When HfO<sub>3</sub> (R-3m) is calculated with r2SCAN, the volume per atom is 16.9 A^3/atom.
When V<sub>2</sub>MoAl (P4<sub>2</sub>/mmc) (-1% axial strain in the [110] direction) is calculated with LDA, the DOS within ~0.2 eV of E<sub>F</sub> is 1.442 states/eV per atom.
We ran r2SCAN on K4Mg2SnSi (Amm2) and found that its D<sub>calc</sub> is 1.983 g/cm³, its average nearest-neighbor distance is 3.140 angstrom, its unit cell dimension a is 6.388 angstrom, its b is 10.81 angstrom, its c is 8.528 angstrom and its average distance from the K site to its 15 nearest neighbors is 4.011 angstrom.
We ran DD-RSH-CAM on B<sub>2</sub>PAs (I-42d) (-0.8% axial strain in the [001] direction) and found that its computed energy gap is 1.70 eV.